First-principles data

monoclinic AgAuS (space group C2/c) | optB88-vdW | mh* (harmonic average over directions) 0.339 mₑ